DFT results

| Crystal | Symmetry | Functional | Calculated Eg^SOC [eV] |
|---|---|---|---|
| Ba4GeSb | C2/c | r2SCAN meta-GGA | 0.00 |
| Pd2SnTe | P-6m2 | HSE06 hybrid DFT | 0.00 |
| Ac3LaN4 | Cmmm | r2SCAN meta-GGA | 0.00 |
| GaNi4Pt4 | I4/mmm | r2SCAN meta-GGA | 0.00 |
| BaPdBi2 | Cmcm | r²SCAN+rVV10 | 0.00 |
| Heusler Co2GaHf | - | r2SCAN meta-GGA | 0.00 |
| Ca2Ag4InSn3 | P-4m2 | r2SCAN meta-GGA | 0.00 |
| AuCeI6 | P-1 | r²SCAN+rVV10 | 0.00 |